DFT results

| Crystal | System | Functional | Remark | Result |
|---|---|---|---|---|
| step in which adsorbed CH₃N(CH₂)CH₂ and adsorbed O react to give adsorbed CH₃N(CH)CH₂ and adsorbed OH on Mo(110) | - | optB88-vdW//rev-vdW-DF2 | not checked against measurements | reaction energy (each species adsorbed separately) 0.75 eV |
| amorphous SiO2 with 4.1 OH per nm² | reaction O-H* + RuO4 → O-RuO3(OH)* at a full inhibitor layer of trimethoxy(propyl)silane (bound by Si(nPr)(OMe)3 + H* → SiC5H13O2* + CH4O; 2.8 per nm²), 1.45 nm² cell | optB88-vdW//r2SCAN+rVV10 | not checked against measurements; one patch of a glass that a learned potential made; the slab has a lower form | reaction energy (from the separated reactants to the adsorbed products) 1.28 eV |
| clean C54-TiSi₂(001) | reaction SiMe2(NMe2)2 → SiMe2(NMe2)* + NMe2* (with further changes of bonds; SiMe2(NMe2)2 = bis(dimethylamino)dimethylsilane), 1.57 nm² supercell | rev-vdW-DF2//r2SCAN+rVV10 | not checked against measurements; other bonds change too; the slab has a lower form | reaction energy (from the separated reactants to the adsorbed products) -1.83 eV |
| step in which adsorbed CH₃CH₂OH and adsorbed Cl react to give adsorbed CH₃CH₂O and adsorbed HCl on Rh(111) | - | RPBE//rev-vdW-DF2 | not checked against measurements | reaction energy (each species adsorbed separately) 1.26 eV |
| clean TiN(100) surface | reaction HfCp2Me2 → Hf(C5H5)Me2* + C5H5* (HfCp2Me2 = bis(cyclopentadienyl)dimethylhafnium), 1.16 nm² supercell | optB88-vdW//r2SCAN+rVV10 | not checked against measurements | reaction energy (from the separated reactants to the adsorbed products) -0.96 eV |
| loss of one H atom from adsorbed Ir(CH₂CHCH₂)₂ to the Ir(211) surface, leaving Ir(CH₂CHCH₂)(CH₂CCH₂)* and H* | - | optB88-vdW//rev-vdW-DF2 | this method puts whole depositions too far uphill | reaction energy (each species adsorbed separately) -0.27 eV |
| PF₂(a) → PF(a) + F(a) on NiAl(110)-Al/Ni | - | rev-vdW-DF2 | not checked against measurements | reaction energy (each species adsorbed separately) -0.78 eV |
| CH₂CCHCCH₂(a) → CH₂CCHCCH(a) + H(a) on RhAl(110)-Al/Rh | - | r2SCAN+rVV10//rev-vdW-DF2 | not checked against measurements | reaction energy (each species adsorbed separately) 0.09 eV |
| bare W(110) surface | reaction Mo(cht)(CO)3 → C10H7MoO3* + H* (by C-H scission; Mo(cht)(CO)3 = tricarbonyl(cycloheptatriene)molybdenum) at a full inhibitor layer of bis(dimethylamino)dimethylsilane (bound by SiMe2(NMe2)2 → SiC4H12N* + C2H6N*; 1.3 per nm²), 1.48 nm² supercell | optB88-vdW//r2SCAN+rVV10 | not checked against measurements; the inhibitors move aside, over an unknown barrier | reaction energy (from the separated reactants to the adsorbed products) -0.52 eV |
| OH-terminated amorphous Al₂O₃ (7.2 OH nm⁻²) | reaction [C6H4N3]* + MoO2Cl2 → Cl* + [C6H4N3]MoO2Cl at a full inhibitor layer of benzotriazole (bound by benzotriazole + OH* → C6H4N3* + H2O; 3.6 per nm²), 1.11 nm² supercell | ωB97M-V//r2SCAN+rVV10 | not checked against measurements; one patch of a glass that a learned potential made; the slab has a lower form | reaction energy (from the separated reactants to the adsorbed products) -0.32 eV; reaction energy (from the separated reactants to the separated products) 0.96 eV |
| amorphous Si3N4 with 4.3 NH2 and 4.3 NH per nm² | reaction [C6H4N3]* + MoO2Cl2 → Cl* + [C6H4N3]MoO2Cl at a full inhibitor layer of benzotriazole (bound by benzotriazole + NH2* → C6H4N3* + NH3; 3.4 per nm²), 1.16 nm² cell | rev-vdW-DF2//r2SCAN+rVV10 | not checked against measurements; its edge-sharing tetrahedra may be unusually reactive; one patch of a glass that a learned potential made; the slab has a lower form | reaction energy (from the separated reactants to the adsorbed products) 0.45 eV; reaction energy (from the separated reactants to the separated products) 0.82 eV |
| Mo(NH₂)I₂* → Mo(HI)(NH)I* on the Mo/N-terminated β-Mo₂N(001) surface | - | RPBE//rev-vdW-DF2 | this method puts whole depositions too far uphill; the program warned about an electronic state | reaction energy (each species adsorbed separately) 1.80 eV |